Formula	Space group	System	Method	Remark	Magnetization M [μB/atom]	experimental value
manganese(IV) oxide	Pnnm	at 4.5 GPa	AM05	-	1.00	-
MoTlOCl4	C2	-	PBEsol+SOC	-	0.14	-
Co₃MgMn₆O₁₆	P3m1	-	HSE06	not the ground state	1.04	-
B2 MnPd	Pm-3m	-	PBEsol+SOC	not the ground state	2.20	-
AlCo₇	Fm3̄m	+1.5% uniaxial strain along [001]	PBEsol+SOC	-	1.26	-
Fe3Al2Ge	P-3m1	-	LDA (VWN)	-	0.14	-
R-phase bismuth iron oxide	-	-	LDA	-	0.00	BiFeO3 (perovskite): saturation moment per atom 0.01 μB (in a saturating field, 5 K, weak ferromagnetism of canted antiferromagnet, epitaxial film, SQUID magnetometry)
WFe5	P-62m	on the lattice of WNi5	PBEsol	-	0.19	-